First-principles data

Q: What does HSE06 hybrid DFT give for KRb₃SeTe (R3m) (remark: doubtful: it includes the strain energy of another functional's geometry)?
A: The alloy formation enthalpy from the R-3m parent compounds Rb₄SeTe and K₄SeTe is 9.227 meV per atom.